Calculated properties

With r2SCAN+U+rVV10, we obtain for KNaFe₂I₈ [C2/m] a nearest neighbours (Fe–I) of 2.54 Å, a nearest neighbours (Na–I) of 3.12 Å and a nearest neighbours (K–I) of 3.51 Å. With r²SCAN, we obtain for Ta₃Cr [P4/mmm] a field gradient Vzz (Cr) of -0.28 ×10²¹ V/m², a field gradient's asymmetry (Cr) of 0.00, a quadrupole coupling size (Cr) of 1.01 MHz and a highest NQR line (Cr) of 0.504 MHz. With r²SCAN, we obtain for Y₃RuO₆ [R3̄] a bulk over shear modulus of 2.11, a longitudinal sound speed of 6.88 km/s, a transverse sound speed of 3.71 km/s, a mean sound speed of 4.14 km/s, a Debye temperature of 524 K and a minimum lattice thermal conductivity of 1.4 W/(m K). Calculations on La₈Ge₅Se [I4̄] with r²SCAN yield a mean Bader basin volume (La) of 25.0 Å³, a mean Bader basin volume (Ge) of 35.1 Å³ and a mean Bader basin volume (Se) of 33.0 Å³.